Calculated properties

r²SCAN+rVV10 run on LiAs2F7 in Cm finished: net magnetic moment μ = 0.0 μ_B/atom
r²SCAN+rVV10 run on Th3Bi2Te5 in I-43m finished: volume = 33 A^3/atom
r²SCAN+U run on NiAgF4 in C2/m finished: volume = 13 A^3/atom
r²SCAN+rVV10 run on RbInCrSe3 in C2/m finished: maximum on-site magnetic moment = 2.99 μB, magnetization = 0.00 T, min(E_non-FM) − E_FM = -3 meV per magnetic atom
DFT-r2SCAN run on Cu3GdS3 in R-3 finished: mass density = 5.95 g/cm3, signed distance to the hull of all other phases (positive above) = 2 meV/atom, cohesive energy (E_coh) = 4.51 eV/atom; vs experiment: Cu3GdS3 (monoclinic): density = 5.8 g/cm³ (X-ray)
DFT-PBE run on BeCO3 in Pna21 finished: net magnetic moment μ = 0.0 μ_B/atom
DFT-r2SCAN run on AgCrSbS4 in Imma finished: net magnetic moment μ = 0.3 μ_B/atom
r²SCAN+U run on Mn2SiO4 in I-42d finished: net magnetic moment μ = 0.0 μ_B/atom